Simulation summary

Crystal  Symmetry  System  Method  Remark  Vertical distance of hydrogen above the slab's uppermost atom [Å]  Shortest H–Nb adsorbate–substrate distance [Å]
tetragonal NbAs (niobium monoarsenide)  I4_1md  free-standing (112) slab, 1.13 nm thick,, non-symmetric slab, 10 layers of atoms, niobium-terminated upper face decorated with ordered hydrogen adatoms at an areal density of 3.2 nm⁻²  r²SCAN  magnetic here, unlike the bulk, perhaps spuriously  0.95  1.94